Compound & Symmetry & Case & Method & Remark & Result \\
\hline
osbornite (TiN) & - & +0.75% (001) biaxial strain & GFN1-xTB (tight binding) & - & strain energy 1.392 meV per atom; mean in-plane normal stress in the tension-positive convention 2.832 GPa \\
Nb₈Ni₂SnSi & P422 & ε_biax = +2.25% in the (110) plane, all other strains zero & PET-MAD-S 1.6 (machine-learned potential) & - & strain energy 19.84 meV per atom; mean in-plane normal stress in the tension-positive convention 7.968 GPa \\
Ni2PClBr2 & - & sheet, -1.5% uniaxial strain in its plane, at right angles to a shortest lattice vector & MACE-MPA-0 (machine-learned potential) & - & strain energy 0.547 meV per atom; uniaxial stress (tension positive) -0.429 N/m \\
Cu3CSe & Pmmm & +1.5% uniaxial strain along [100], other dimensions held & SevenNet-l3i5 (machine-learned potential) & - & strain energy 1.332 meV per atom; uniaxial stress (tension positive) 1.972 GPa \\
PrBiTe₂Cl₂ & P4mm & +0.5% [110] uniaxial strain & PBE+D3(BJ) & doubtful: the cells may be in different spin or electronic states, so their differences needn't come from the stated change & strain energy -20.35 meV per atom; uniaxial stress (tension positive) 0.515 GPa \\
SnSi₅ & C2/m & -3% (100) biaxial strain & GFN1-xTB (tight binding) & - & strain energy 19.36 meV per atom; mean in-plane normal stress in the tension-positive convention -4.233 GPa \\
CsLaS₂ & R3̄m & [0001], [11̄00] shear strain component = +1.5% & PBE+D3 & - & strain energy 0.436 meV per atom; shear stress σ_s 0.286 GPa \\
InGaSe2 & - & sheet, +2% uniaxial strain along a shortest lattice vector & DFT (LDA) & - & strain energy 2.400 meV per atom; uniaxial stress (tension positive) 1.186 N/m \\
GaAl₂P₃ & I4̄m2 & +1% (100) biaxial strain & MACE-MPA-0 (machine-learned potential) & - & strain energy 2.276 meV per atom; mean in-plane normal stress in the tension-positive convention 1.747 GPa \\
MgCdTe₂ & P4̄m2 & -2.4% [001] uniaxial strain & DFT-PBE & doubtful: it includes the strain energy of another functional's geometry & strain energy 2.948 meV per atom \\
Cd₂Al₃GaS₈ & C2 & +1.5% (010) biaxial strain & DFT-PBEsol & - & strain energy 1.235 meV per atom; mean in-plane normal stress in the tension-positive convention 0.653 GPa \\
LaIr₃Si₂ & P6/mmm & ε_biax = -3% in the (0001) plane, all other strains zero & DFT (r2SCAN) & - & strain energy 48.80 meV per atom; mean in-plane normal stress in the tension-positive convention -16.57 GPa \\